First-principles data

rutile GeO2, Os_{Ge} defect, charge 0, spin 1, about D2h symmetry, nucleus: O with 2 Ge at 1.86 to 1.89 Å and 1 Os at 1.97 Å, 1.97 Å from the atom with the most spin, mean of 4 alike by PBEsol on HSE06 geometries => ¹⁷O isotropic hyperfine coupling constant -1.39 MHz, A_dip(¹⁷O) (A∥ = A_iso + 2A_dip) -7.69 MHz, nuclear quadrupole coupling constant of ¹⁷O 6.21 MHz, Voronoi spin population of the atom 0.099 electrons
monoclinic ZrO2, nearest-neighbor Ge_{Zr}–O_{i} pair, charge +1, spin 1/2, about C1 symmetry, nucleus: Ge with 6 O at 1.84 to 1.97 Å, part of the defect, 2.69 Å from the atom with the most spin by HSE06 hybrid DFT (remark: the isotropic part lacks core polarization) => principal HFCC A(⁷³Ge), smallest in magnitude 6.23 MHz, ⁷³Ge hyperfine principal value A_2 (ordered by magnitude) 6.52 MHz, principal component of A(⁷³Ge) with the largest absolute value 6.79 MHz
Pca2₁ HfO2:C (1.56% anion-site substitution, 1.56% of O sites vacant for charge compensation), stress-free, Hf32CO62 cell by r2SCAN meta-GGA (remark: not checked against measurements) => average ion-clamped dielectric constant ε_∞ 4.83
6L MoS2 with AbA/CaC/BcB/CaC/AbA/BcB stacking, sites lettered from the bottom, anions in capitals by DFT-LDA (remark: not checked against measurements; the LDA lacks long-range dispersion) => per-interface interlayer cohesive energy 12.56 meV/Å²
F-covered monoclinic ZrO2(-111), 18.0 F atoms/nm², reaction ZrI3* + F* + HI(g) → ZrI4* + HF(g) at a top Zr atom (originally bonded to 6 F; already out on the surface, 6.4 Å from its lattice site), in a rebuilt form of the surface, 1.33 nm² cell by r2SCAN+rVV10 (remark: not checked against measurements; a state may be metastable; includes a rearrangement of the surface; the surface has many rebuilt forms, and lower ones may exist; the surface is metastable, as it has a lower form) => reaction energy ΔE for taking up the ligand 0.54 eV
an As vacancy with added H near the interface of Al2O3 on Ga-terminated GaAs(001), 1.7 Å into the GaAs from interface 1, the upper cation-terminated (001) face of GaAs against Al2O3 by HSE06 hybrid DFT (remark: one site in one model; one charge is only metastable; the passivant doesn't stay bonded at the defect; includes a wider rearrangement of the stack; its depth differs with its charge; this method missed its lab check) => E(+4/+2) − E_V, with E_V of GaAs -0.54 eV, E(+3/+2) − E_V, with E_V of GaAs -1.41 eV, E(0/-2) − E_V, with E_V of GaAs 1.53 eV
AlN, Tc_{Al} defect, charge -2, spin 2, about Cs symmetry, nucleus: Al with 4 N at 1.87 to 1.90 Å, 5.09 Å from the atom with the most spin, mean of 2 alike by DD-PBE0 on HSE06 geometries (remark: the sign means little, as η is near 1) => e²qQ/h of ²⁷Al -2.12 MHz
water attack on cluster-modeled SnO (Sn(OH)-OSnOH) with Sn-O bond rupture in aqueous solution, 3 further explicit waters, in pure water, hydrolysis by LC-ωPBE-D3(BJ)/SMD//B3LYP-D4 (remark: this method missed its lab check; rough, as its top isn't a saddle; the metal has fewer neighbors than in many solids, so may react far more easily than its film; the metal may hold too few waters; ωB97M-V's barriers on metals are below measured ones; forms with a further bridge, which can be much lower, were left out) => Gibbs free energy of activation ΔG‡ at 25 °C for the greatest climb from the reactants or any previously reached minimum 21.5 kJ mol⁻¹, log10 k (Eyring, per bond, k in s⁻¹, 25 °C, pure water) 9.0